Relaxed structures from a DFT study of Au on Ga's site at the As core of the 90° Shockley partial in GaAs (F-43m)

They can include metastable forms and reference structures, such as a clean host or a free molecule. Learned potentials proposed many of the starting structures, and made any amorphous part.

The defect in the dipole's cell (As288AuGa287, charge -2), relaxed in r2SCAN:
576
Lattice="19.6274 -19.6999 0.0151 21.968 19.6999 -0.0305 0 0 16.0337" pbc="T T T"
As 20.423 -16.827 0.01
Ga 22.713 -15.997 0.01
As 22.619 -13.539 0.007
Ga 17.988 -12.717 0.011
As 17.966 -10.253 0.007
As 10.979 -10.243 0.022
Ga 20.285 -9.436 0.005
As 20.325 -6.976 0.005
As 27.212 -6.981 -0.003
Ga 22.643 -6.151 0.001
Ga 29.519 -6.173 0.015
Ga 8.595 -6.11 0.017
Ga 15.703 -6.138 0
As 36.239 -3.822 0
As 8.503 -3.654 0.017
As 22.769 -3.692 -0.001
As 29.597 -3.721 0.007
Ga 3.808 -2.862 0.015
Ga 18.192 -2.869 -0.001
As 18.534 -0.425 -0.001
Ga 1.103 0.413 0.023
As 35.415 2.798 -0.017
As 21.143 2.867 -0.006
Ga 16.641 3.749 -0.002
Ga 23.477 3.702 -0.01
Ga 37.713 3.694 -0.012
As 16.711 6.183 0.004
As 23.585 6.159 -0.004
As 30.584 6.154 0.044
Ga 19.006 6.986 -0.004
Ga 25.918 6.974 -0.001
Ga 32.934 6.964 -0.007
As 12.133 9.413 -0.014
As 19.026 9.431 0.002
As 25.949 9.438 -0.002
Ga 14.429 10.214 0.022
Ga 21.322 10.262 -0.006
Ga 28.272 10.271 0.009
As 21.282 12.716 -0.009
As 28.245 12.735 -0.006
Ga 16.692 13.451 -0.002
Ga 23.583 13.544 -0.012
As 23.474 15.998 -0.021
Ga 18.849 16.795 -0.015
As 3.447 -0.413 0.079
Ga 7.907 0.401 0.056
Ga 30.577 3.67 0.058
As 14.401 12.647 0.061
Ga 31.913 -2.941 0.232
Ga 13.886 0.619 0.268
As 32.507 -0.576 0.754
Ga 11.643 0.611 1.301
As 34.769 -0.647 1.783
Ga 12.178 -6.046 1.943
As 12.241 -3.563 1.851
As 28.816 -0.467 1.937
Ga 24.333 0.42 1.925
As 10.967 2.932 1.893
Ga 8.701 7.015 1.943
As 16.97 -16.822 2.008
Ga 19.271 -15.991 2.015
As 19.164 -13.536 2.011
As 26.043 -13.504 1.987
Ga 14.459 -12.753 2.011
Ga 21.468 -12.716 2.009
As 14.462 -10.265 2.008
As 21.438 -10.26 2.006
As 28.306 -10.255 1.987
Ga 30.616 -9.5 2
Ga 9.817 -9.382 2.03
Ga 16.796 -9.436 2.013
Ga 23.74 -9.431 2.005
As 30.611 -7.076 2.006
As 16.839 -6.966 2.018
As 23.773 -6.98 2.003
As 9.829 -6.889 2.017
Ga 19.177 -6.154 2.011
Ga 26.08 -6.167 1.997
As 5.024 -3.664 2.027
As 19.307 -3.694 2.015
As 26.178 -3.713 1.993
Ga 35.123 -3.057 2.025
Ga 21.646 -2.86 1.999
Ga 28.487 -2.918 2
Ga 14.684 -2.808 1.978
As 21.973 -0.412 1.984
Ga 17.5 0.409 2.029
Ga 39.278 0.423 1.976
As 4.233 2.874 1.999
As 17.716 2.866 2.002
As 24.636 2.87 1.986
Ga 34.13 3.545 1.989
Ga 20.021 3.694 2.001
Ga 27.014 3.661 1.988
Ga 6.487 3.755 1.96
Ga 13.21 3.821 1.967
As 20.13 6.149 2.001
As 27.089 6.139 2
As 34.094 6.062 1.987
As 13.269 6.238 2
Ga 15.574 6.985 2.008
Ga 22.439 6.983 2
Ga 29.431 6.973 2.046
As 15.581 9.418 2.022
As 22.474 9.442 2
As 29.456 9.457 2.021
Ga 17.874 10.231 2.01
Ga 24.789 10.271 2
As 17.837 12.673 2.013
As 24.762 12.733 1.996
Ga 20.117 13.52 1.999
Ga 27.078 13.576 2.001
As 20.01 15.971 1.988
Ga 22.284 16.815 1.984
As 21.966 19.272 1.992
Ga 32.902 -6.301 2.118
Ga 7.345 -2.787 2.064
As 15.21 -0.398 2.058
Ga 4.647 0.426 2.065
As 31.691 2.762 2.105
As 32.864 -3.884 2.241
As 7.032 -0.334 2.202
Ga 31.091 0.349 2.464
As 11.754 -0.359 3.631
Ga 11.191 -2.747 3.912
As 38.092 -0.434 3.928
Ga 27.663 0.399 3.89
Ga 35.703 0.393 3.878
Ga 9.855 3.804 3.923
As 9.845 6.235 3.94
As 20.433 -16.824 4.019
Ga 22.723 -15.995 4.021
As 15.668 -13.55 4.013
As 22.615 -13.544 4.014
Ga 17.989 -12.724 4.013
Ga 24.906 -12.72 4.007
As 10.979 -10.263 4.025
As 17.967 -10.263 4.012
As 24.865 -10.274 4.007
Ga 27.161 -9.472 3.996
Ga 13.301 -9.39 4.003
Ga 20.286 -9.443 4.01
As 20.328 -6.985 4.009
As 27.163 -7.041 4.003
As 13.322 -6.898 3.982
Ga 29.474 -6.322 4.008
Ga 22.643 -6.154 4.005
Ga 15.679 -6.11 4.019
Ga 8.674 -5.995 4.028
As 29.463 -3.91 3.999
As 36.25 -3.788 4.046
As 22.765 -3.699 4
As 15.777 -3.643 4.029
As 8.7 -3.488 4.031
Ga 3.784 -2.873 4.02
Ga 18.161 -2.851 4.016
Ga 25.084 -2.874 3.993
As 3.447 -0.418 4.02
As 25.354 -0.422 3.968
Ga 1.128 0.42 4
Ga 14.052 0.396 4.045
Ga 20.869 0.416 4.018
As 28.153 2.828 4.019
As 35.405 2.842 3.986
As 14.283 2.869 3.955
As 21.154 2.867 4.001
As 7.571 3.001 3.989
Ga 16.579 3.681 3.999
Ga 23.488 3.698 3.992
Ga 37.738 3.687 3.976
As 16.681 6.135 4.009
As 23.597 6.162 3.999
Ga 32.939 6.937 4
Ga 12.136 7.02 4.002
Ga 18.983 6.954 4.005
Ga 25.929 6.985 3.998
As 12.129 9.444 4.008
As 19.014 9.404 4.009
As 25.971 9.459 4
Ga 14.443 10.19 4.04
Ga 21.31 10.247 4.005
Ga 28.298 10.316 4.014
As 21.275 12.701 4.002
As 28.304 12.798 4.002
Ga 16.695 13.468 4.027
Ga 23.573 13.532 3.997
As 23.459 15.986 3.99
Ga 18.856 16.814 3.987
As 18.519 -0.408 4.073
Ga 30.585 3.603 4.107
As 30.593 6.1 4.067
As 14.427 12.612 4.083
Ga 31.679 -3.036 4.236
Ga 8.071 0.612 4.287
As 31.137 -0.639 4.791
Ga 10.309 0.603 5.325
As 28.832 -0.622 5.778
As 34.785 -0.485 5.932
Ga 39.253 0.413 5.936
As 10.938 2.926 5.904
As 16.95 -16.829 6.019
Ga 19.26 -16.001 6.021
As 19.154 -13.543 6.022
As 26.042 -13.502 6.025
Ga 14.5 -12.71 6.018
Ga 21.461 -12.725 6.02
As 21.428 -10.269 6.017
As 28.309 -10.258 6.001
As 14.48 -10.238 6.005
Ga 30.611 -9.478 6.029
Ga 9.817 -9.395 6.029
Ga 16.811 -9.428 6.014
Ga 23.73 -9.444 6.009
As 30.605 -7.051 6.038
As 16.852 -6.967 6.009
As 23.756 -6.995 6.012
As 9.827 -6.9 6.028
Ga 19.186 -6.155 6.011
Ga 26.062 -6.202 6.01
Ga 12.174 -6.052 6.007
As 26.127 -3.758 6.011
As 5 -3.691 6.015
As 19.317 -3.7 6.006
As 12.228 -3.563 6.004
Ga 28.429 -3.027 5.99
Ga 21.654 -2.867 6.006
Ga 35.08 -2.949 6.021
Ga 7.307 -2.806 6.014
As 21.983 -0.421 6.011
Ga 24.304 0.434 5.989
As 4.23 2.879 6.014
As 17.693 2.862 6.01
As 24.621 2.88 6.004
Ga 13.23 3.714 5.969
Ga 20.012 3.68 6.002
Ga 26.985 3.693 5.997
Ga 34.233 3.674 6.033
Ga 6.494 3.758 6.019
As 20.124 6.139 6.007
As 34.148 6.144 6.009
As 13.256 6.162 5.99
As 27.078 6.158 6.01
Ga 8.707 7.005 5.962
Ga 15.556 6.953 6.017
Ga 22.435 6.972 6.002
Ga 29.425 6.971 6.044
As 15.578 9.392 6.04
As 22.471 9.43 6.005
As 29.455 9.454 6.02
Ga 17.872 10.212 6.014
Ga 24.785 10.257 6.003
As 17.846 12.655 6.017
As 24.753 12.716 5.999
Ga 20.12 13.525 6.005
Ga 27.064 13.557 5.997
As 20.012 15.982 5.995
Ga 22.29 16.825 5.994
As 21.982 19.285 5.972
Ga 32.904 -6.289 6.092
Ga 14.639 -2.781 6.055
As 6.753 -0.397 6.093
Ga 4.473 0.417 6.055
Ga 17.321 0.417 6.069
As 31.905 2.817 6.143
As 32.867 -3.86 6.17
As 14.927 -0.331 6.196
Ga 32.551 0.426 6.467
As 10.2 -0.384 7.634
Ga 10.815 -2.771 7.911
As 25.485 -0.421 7.937
Ga 27.881 0.411 7.901
Ga 35.92 0.375 7.902
Ga 9.87 3.773 7.925
As 20.424 -16.825 8.029
Ga 22.714 -15.996 8.028
As 15.67 -13.538 8.029
As 22.619 -13.539 8.024
Ga 17.99 -12.716 8.029
Ga 24.902 -12.678 8.016
As 10.978 -10.255 8.038
As 17.964 -10.254 8.025
As 24.878 -10.235 8.016
Ga 13.31 -9.419 8.015
Ga 20.284 -9.437 8.022
Ga 27.183 -9.433 8.005
As 20.322 -6.978 8.022
As 27.205 -6.988 8.016
As 13.353 -6.943 7.99
Ga 22.641 -6.154 8.018
Ga 29.511 -6.193 8.037
Ga 8.596 -6.111 8.032
Ga 15.701 -6.141 8.016
As 36.229 -3.799 8.01
As 8.504 -3.654 8.033
As 15.83 -3.685 8.01
As 22.762 -3.695 8.016
As 29.566 -3.74 8.034
Ga 3.812 -2.861 8.032
Ga 18.191 -2.871 8.015
Ga 25.083 -2.863 8.01
As 18.529 -0.427 8.013
As 38.227 -0.44 7.972
Ga 1.114 0.416 8.038
Ga 20.85 0.417 7.995
As 35.433 2.817 8.028
As 7.627 2.882 7.999
As 21.14 2.865 8.009
As 28.183 2.854 7.98
As 14.357 3 8.006
Ga 16.641 3.747 8.016
Ga 23.473 3.703 8.006
Ga 37.742 3.699 8.01
As 30.597 6.104 8.043
As 9.839 6.207 7.961
As 16.711 6.181 8.024
As 23.583 6.16 8.011
Ga 32.936 6.949 8.02
Ga 12.138 6.982 7.992
Ga 19.007 6.982 8.014
Ga 25.914 6.975 8.015
As 12.133 9.411 8.003
As 19.028 9.426 8.019
As 25.948 9.439 8.012
Ga 14.432 10.204 8.042
Ga 21.323 10.26 8.01
Ga 28.271 10.273 8.02
As 21.285 12.714 8.008
As 28.245 12.736 8.007
Ga 16.689 13.461 8.009
Ga 23.586 13.542 8.005
As 23.479 15.997 7.996
Ga 18.849 16.796 8
As 3.454 -0.411 8.095
Ga 7.909 0.401 8.074
Ga 30.596 3.609 8.106
As 14.406 12.638 8.085
Ga 31.884 -3.013 8.235
Ga 13.887 0.618 8.286
As 32.425 -0.622 8.743
Ga 11.643 0.611 9.318
As 34.716 -0.618 9.783
As 12.241 -3.564 9.867
Ga 24.312 0.424 9.945
As 10.967 2.932 9.911
As 16.97 -16.822 10.036
Ga 19.271 -15.99 10.036
As 19.163 -13.536 10.03
As 26.043 -13.504 10.005
Ga 14.458 -12.755 10.037
Ga 21.468 -12.717 10.026
As 14.461 -10.267 10.027
As 21.437 -10.262 10.023
As 28.305 -10.256 10.005
Ga 30.615 -9.501 10.018
Ga 9.817 -9.383 10.044
Ga 16.795 -9.438 10.032
Ga 23.739 -9.433 10.023
As 30.608 -7.078 10.027
As 16.838 -6.967 10.035
As 23.769 -6.982 10.021
As 9.829 -6.89 10.031
Ga 19.175 -6.155 10.028
Ga 26.076 -6.171 10.018
Ga 12.178 -6.046 9.959
As 5.025 -3.664 10.044
As 19.304 -3.695 10.032
As 26.169 -3.718 10.013
Ga 35.099 -3.039 10.029
Ga 21.642 -2.862 10.018
Ga 28.476 -2.927 10.041
Ga 14.685 -2.808 9.994
As 28.778 -0.475 9.954
As 21.959 -0.414 9.998
Ga 17.501 0.408 10.047
Ga 39.283 0.424 9.99
As 4.233 2.874 10.017
As 17.716 2.865 10.02
As 24.632 2.871 9.998
Ga 34.126 3.546 10.04
Ga 20.021 3.692 10.019
Ga 27.009 3.667 10.012
Ga 6.487 3.755 9.977
Ga 13.21 3.821 9.985
As 20.131 6.147 10.019
As 27.088 6.142 10.011
As 34.093 6.062 10.017
As 13.269 6.239 10.018
Ga 8.701 7.014 9.961
Ga 15.574 6.985 10.027
Ga 22.439 6.982 10.018
Ga 29.433 6.967 10.045
As 15.581 9.419 10.045
As 22.475 9.441 10.017
As 29.458 9.452 10.021
Ga 17.874 10.231 10.022
Ga 24.789 10.271 10.017
As 17.837 12.673 10.02
As 24.763 12.732 10.013
Ga 20.118 13.52 10.012
Ga 27.079 13.575 10.017
As 20.011 15.97 10
Ga 22.287 16.814 9.996
As 21.97 19.271 9.997
Ga 32.895 -6.296 10.132
Ga 7.346 -2.787 10.08
As 15.21 -0.399 10.075
Ga 4.649 0.426 10.083
As 7.033 -0.334 10.219
As 31.687 2.752 10.155
As 32.85 -3.877 10.261
Ga 31.032 0.343 10.514
As 11.754 -0.358 11.648
Ga 11.191 -2.747 11.928
As 38.097 -0.438 11.923
Ga 27.64 0.401 11.918
Ga 9.855 3.805 11.94
As 20.431 -16.826 12.037
Ga 22.722 -15.996 12.039
As 15.665 -13.553 12.036
As 22.613 -13.545 12.031
Ga 17.984 -12.727 12.032
Ga 24.904 -12.721 12.024
As 10.98 -10.254 12.041
As 17.966 -10.264 12.03
As 24.864 -10.275 12.024
Ga 27.16 -9.472 12.014
Ga 13.301 -9.384 12.022
Ga 20.285 -9.444 12.027
As 20.327 -6.986 12.026
As 27.162 -7.042 12.021
As 13.323 -6.894 11.999
Ga 29.471 -6.312 12.029
Ga 22.641 -6.154 12.023
Ga 15.68 -6.108 12.037
Ga 8.674 -5.995 12.043
As 29.483 -3.906 12.023
As 36.248 -3.794 12.039
As 22.763 -3.7 12.018
As 15.778 -3.642 12.046
As 8.7 -3.488 12.047
Ga 3.783 -2.874 12.036
Ga 18.161 -2.85 12.034
Ga 25.081 -2.873 12.015
As 3.444 -0.42 12.034
As 25.336 -0.42 11.979
Ga 1.124 0.418 12.014
Ga 20.871 0.416 12.04
Ga 35.699 0.382 11.957
As 28.146 2.833 12.029
As 35.385 2.831 12.032
As 14.284 2.87 11.972
As 21.155 2.867 12.018
As 7.571 3.001 12.006
Ga 16.58 3.681 12.017
Ga 23.489 3.698 12.01
Ga 37.716 3.679 12.003
As 16.682 6.135 12.028
As 9.845 6.235 11.957
As 23.599 6.161 12.015
Ga 32.936 6.948 12.031
Ga 12.136 7.022 12.019
Ga 18.983 6.956 12.021
Ga 25.932 6.986 12.016
As 12.128 9.446 12.026
As 19.014 9.406 12.023
As 25.971 9.459 12.016
Ga 21.31 10.247 12.021
Ga 28.301 10.311 12.023
As 21.273 12.702 12.017
As 28.306 12.795 12.014
Ga 16.692 13.47 12.028
Ga 23.572 13.532 12.013
As 23.457 15.986 12.005
Ga 18.853 16.813 11.996
As 18.521 -0.408 12.092
Ga 14.053 0.396 12.062
Ga 30.569 3.653 12.145
As 30.581 6.135 12.065
Ga 14.437 10.204 12.057
As 14.419 12.629 12.103
Ga 31.673 -2.934 12.237
Ga 8.07 0.612 12.306
As 31.224 -0.557 12.825
Ga 10.308 0.603 13.342
As 28.843 -0.628 13.755
As 10.939 2.926 13.921
As 16.942 -16.836 14.038
Ga 19.25 -16.006 14.038
As 19.152 -13.547 14.039
As 26.042 -13.501 14.042
Ga 14.495 -12.695 14.036
Ga 21.459 -12.728 14.037
As 21.427 -10.271 14.035
As 28.31 -10.255 14.018
As 14.486 -10.226 14.022
Ga 30.612 -9.47 14.046
Ga 9.818 -9.387 14.046
Ga 16.814 -9.421 14.032
Ga 23.729 -9.445 14.026
As 16.856 -6.961 14.026
As 23.755 -6.997 14.029
As 9.828 -6.894 14.045
Ga 19.189 -6.151 14.029
Ga 26.06 -6.202 14.027
Ga 12.175 -6.048 14.024
As 26.132 -3.761 14.026
As 4.999 -3.694 14.032
As 19.319 -3.697 14.025
As 12.229 -3.561 14.021
Ga 28.43 -3.014 14.002
Ga 35.114 -2.962 14.035
Ga 21.657 -2.865 14.025
Ga 7.305 -2.807 14.03
As 34.805 -0.556 13.955
As 21.99 -0.42 14.033
Ga 24.314 0.431 14.016
Ga 39.243 0.404 13.952
As 4.229 2.879 14.031
As 17.695 2.862 14.027
As 24.621 2.879 14.022
Ga 13.23 3.715 13.986
Ga 20.015 3.682 14.02
Ga 26.984 3.692 14.014
Ga 6.493 3.758 14.035
As 20.125 6.141 14.025
As 13.256 6.163 14.007
As 27.08 6.16 14.027
As 34.155 6.157 14.028
Ga 8.707 7.007 13.979
Ga 15.555 6.959 14.033
Ga 22.438 6.972 14.02
As 22.471 9.431 14.023
As 29.453 9.466 14.036
Ga 17.871 10.217 14.028
Ga 24.786 10.257 14.02
As 17.84 12.658 14.027
As 24.752 12.716 14.016
Ga 20.115 13.526 14.019
Ga 27.065 13.552 14.013
As 20.006 15.98 14.008
Ga 22.284 16.824 14.008
As 21.977 19.283 13.985
As 30.609 -7.044 14.054
Ga 32.895 -6.238 14.111
Ga 14.64 -2.779 14.072
As 6.749 -0.398 14.11
Ga 4.468 0.415 14.073
Ga 17.324 0.418 14.088
As 31.818 2.917 14.142
Ga 34.15 3.67 14.054
Ga 29.423 6.988 14.061
As 15.575 9.398 14.054
As 32.867 -3.814 14.177
As 14.929 -0.33 14.213
Au 32.653 0.619 14.561
As 10.198 -0.384 15.652
Ga 10.814 -2.771 15.928
Ga 27.933 0.402 15.876
Ga 35.916 0.351 15.887
Ga 9.87 3.774 15.941
As 15.67 -13.538 16.041
Ga 24.902 -12.676 16.033
As 24.88 -10.233 16.032
Ga 13.311 -9.412 16.031
Ga 27.185 -9.427 16.021
As 13.355 -6.937 16.007
As 15.832 -3.682 16.028
Ga 25.092 -2.857 16.022
As 25.518 -0.418 15.958
As 38.235 -0.445 15.997
Ga 20.857 0.417 16.016
As 7.626 2.882 16.015
As 28.183 2.855 15.996
As 14.358 3 16.023
As 9.839 6.207 15.977
Ga 12.137 6.984 16.008
